Calculated properties

* Cs₂BaSnTe₄ in I4̄2m, No. 121, (310) face: r²SCAN+rVV10 (remark: may be polar) surface energy γ 0.37 J/m2
* Mo₂O₂BrCl₅ in Cm, No. 8: r²SCAN+U+rVV10 shear modulus of elasticity 12 GPa, Young's modulus (Y) 30 GPa
* AgAuO2H2 in P1: r²SCAN+rVV10 enthalpy of formation -0.59 eV per atom
* RuO3 in Pnma: r²SCAN+rVV10 enthalpy of formation -0.81 eV per atom
* CuGaAl₄O₈ in F4̄3m, No. 216: r2SCAN mass density 4.67 g/cm^3, cohesive energy 5.85 eV per atom
* FeRu₂Pd in P6̄m2, No. 187: r2SCAN maximum local magnetic moment 2.76 Bohr magnetons, magnetisation μ0M 0.00 T, magnitude of the spin polarisation of the Fermi-level density of states 0.00 %, energetic preference for ferromagnetism over the lowest-lying alternative ordering -135 meV per magnetic atom
* Au₂Sn₂O₃ in Pm, No. 6: r²SCAN+rVV10 cell volume per atom 15.1 Å^3/atom
* α-LiAlH4 in P21/c, (11-2) surface: r2SCAN E_vac − E_VBM 6.61 eV